Computed values

According to CCSD(T)//ωB97X-D3(BJ), the gas-phase dissociative ionization e⁻ + MoOI2 → MoI2 + O⁺ + 2 e⁻ (remark: not checked against measurements; some of this molecule's thresholds have a large triples correction) has a thermochemical threshold energy at 0 K of 20.23 eV.

At the HSE06 on r²SCAN+rVV10 geometries level, the 180° domain wall on (010) in polar orthorhombic (Pca21) HfO2 (with the tetragonal pattern reversed and the polar layers in register, which is locally Pbca, strained across the polar axis by -3% along a and 0% along b) (remark: not checked against measurements) shows a wall energy of -44.8 mJ/m² and a barrier for the whole wall to move one step (with oxygen crossing the cation plane) of 280.9 mJ/m².

At the transition-state theory on r²SCAN+rVV10 level, the reaction B-O + NH3 → B-NH2 + H-O of one molecule with one B-O bond in borosilicate glass with four B to 15 Si (modelled as Si30B8O72) (at one 1.36 Å bond picked as typical, with the attacked B bonded to 3 O, and the leaving O to 1 B and 1 Si at an angle of 125° to the bond) (remark: not checked against measurements; the glass is a bond-switching model; no tunnelling or back reaction) shows a log10 of the prefactor in s⁻¹ (including the zero-point term, 900 °C) of 13.8.

At the B3LYP-D4/C-PCM level, the third transition state in the aqueous cleavage of the Si-Si bond of Si(OH)3-SiH2OH (a cluster model of silicon) by HF (3 further explicit waters, etchant at 1 mol/L, associative path; at this point: 2 H transfers) shows a Si-Si distance (bond to the leaving group) of 3.904 Å and a magnitude of the imaginary frequency of 1013 cm-1.

According to DFT-PBEsol, a step kink (step edge ∥ [11̄0]) on the (110) surface of Cu (Fm3̄m, no. 225) (from the unreconstructed (15 17 3̄) vicinal surface, kink spacing 7.6 Å, terrace width 9.5 Å) has a lowering of the kink energy by relaxation of 17 meV and a number of missing neighbours per kink (within 3.03 Å, beyond the straight step's) of 1.

At the rev-vdW-DF2//r²SCAN+rVV10 level, the reaction Hf(OiPr)4 → C12H27HfO4* + H* (by C-H scission, on the surface's metal atoms; Hf(OiPr)4 = tetraisopropoxohafnium) on clean TiN(100) surface (1.78 nm² periodic slab model) (remark: r2SCAN+rVV10 missed its lab check on barriers) shows an activation barrier (from the adsorbed state) of 1.83 eV and a transition-state energy (relative to the separated reactants) of -1.57 eV.

According to ωB97M-V//r²SCAN+rVV10, the reaction O-H* + Zr(NMe2)4 → O-Zr(NMe2)3* + HNMe2 (Zr(NMe2)4 = tetrakis(dimethylamido)zirconium) on hydroxylated m-ZrO₂(1̄11) with 4.5 bridging OH/nm² (1.33 nm² periodic slab model) (remark: not checked against measurements) has a reaction energy (from the separated reactants to the adsorbed products) of -3.59 eV, a reaction energy (from the separated reactants to the separated products) of -3.45 eV and a desorption energy of the gaseous product of 0.14 eV.

At the a collision-limit estimate on r²SCAN-D4//PBE0-D3(BJ) level, the gas-phase reaction Fe(vtms)(CO)4 → Fe(CO)4 + SiMe3(vinyl) (vtms: vinyltrimethylsilane) (remark: not checked against measurements; a ground state's spin is unsure) shows a log10 of an upper bound on the high-pressure rate constant in s⁻¹ (200 °C) of 6.2, a log10 of an upper bound on the high-pressure rate constant in s⁻¹ (300 °C) of 8.8 and a log10 of an upper bound on the high-pressure rate constant in s⁻¹ (400 °C) of 10.6.

According to r²SCAN on r²SCAN+rVV10 geometries, one H2O molecule in BPSG oxide with atomic ratios B/Si = 3/14 and P/Si = 2/14 (simulation cell Si₂₈B₆P₄O₇₅) (at the bottleneck of one simulation cell, in a ring of 7 Si, 1 B, 3 P and 11 O atoms, centered 2.12 Å from the nearest atom of the unperturbed glass, shortest contact H–O 1.80 Å) (remark: not checked against measurements; the glass is a bond-switching model) has a barrier to permeation (highest point of the easiest path through the glass, relative to the free gas) of 0.05 eV and a barrier to diffusion (highest point of the easiest path through the glass, relative to the lowest site) of 0.89 eV.

At the harmonic transition-state theory on rev-vdW-DF2 level, the loss of one H atom from adsorbed SiH₄ to the Ru(101̄1) surface, leaving SiH₃* and H* (remark: this method missed its lab check on barriers; a stray imaginary mode, so a lower structure may lie near; it probably has a faster way to split; no saddle was found on the path; further bonds break past the saddle) shows a log10 of the backward rate constant in s⁻¹ (300 °C, per site at unit coverages) of 5.2 and a log10 of the reaction probability per collision from the gas (300 °C) of 0.0.

According to rev-vdW-DF2, cyclo[C(CHCH₃)CHCHCHCH] on Ni-terminated δ-Ni₂Si(100) (axes b < a < c) (remark: this method missed its lab check) has an adsorption energy (negative if bound) of -2.70 eV and a formation energy (against CH4(g) and H2(g)) of 5.58 eV.

According to transition-state theory on optB88-vdW//r²SCAN+rVV10, tricarbonyl(trimethylenemethane)ruthenium adsorbed on a full inhibitor layer of 3-hexyne (bound by hexyne + H* → C6H11*; 2.7 per nm²), less one molecule per cell, on model native oxide of Mo: a-MoO₃, 4.1 OH nm⁻² (1.46 nm² periodic slab model) (remark: not checked against measurements; one patch of a glass that a learned potential made; with estimated vibrations) has a Arrhenius activation energy of molecular desorption (250 °C) of 0.94 eV, a log10 of the rate constant of molecular desorption in s⁻¹ (150 °C) of 6.3, a log10 of the rate constant of molecular desorption in s⁻¹ (250 °C) of 8.5 and a log10 of the rate constant of molecular desorption in s⁻¹ (350 °C) of 9.9.

At the r²SCAN+rVV10 level, monoclinic (P21/c) ZrO₂ where Y and Si occupy 12.5% and 6.25% of the cation sites and compensating vacancies occupy 3.12% of the O sites (cell and ions relaxed to zero stress, single Zr₂₆Y₄Si₂O₆₂ SQS cell) (remark: the monoclinic phase is strongly distorted) shows an effective coordination number of O of 3.0 and a mean bond length of O of 2.075 Å.

At the DFT-HSE06 level, polar orthorhombic (Pca21) Hf0.75Zr0.25O2 with Sc on 6.25% of the cation sites and compensating vacancies on 1.56% of the O sites (stress-free, one quasi-random Hf23Zr7Sc2O63 cell, single domain, axis 1 the long one and 3 along the polarization as counted from fluorite) (remark: not checked against measurements) shows an elastic constant C44 of 90 GPa, an elastic constant C55 of 82 GPa and an elastic constant C66 of 121 GPa.

At the r²SCAN with HSE06 band edges level, H in an interstitial position (Hᵢ) in Al₂MgO₄ spinel (growth conditions chosen to minimise the dopant's formation energy, H chemical potential -0.71 eV referenced to the element) (remark: a lower state may be missing; not checked against measurements) shows a formation energy with Fermi level at valence band top (charge +1) of -1.41 eV, a formation energy with Fermi level at valence band top (charge 0) of 3.96 eV, a formation energy with Fermi level at valence band top (charge -1) of 8.74 eV and a formation energy with Fermi level in mid gap of 2.18 eV.

At the ωB97X-D3(BJ) level, the transition state of the gas-phase reaction Al(CH3)3 + B(OH)(OSiH3)2 → Al(OB(OSiH3)2)(CH3)2 + CH4 (singlet path; second reactant: a molecular model of boron's hydroxyl; surface modeled: silica) shows a magnitude of the imaginary frequency of 1214 cm-1, a Al-H distance (additional bond between the two reactants) of 1.82 Å, a Al-H Mayer bond order (additional bond between the two reactants) of 0.16 and a total Hirshfeld charge on the first reactant's atoms of -0.01 e.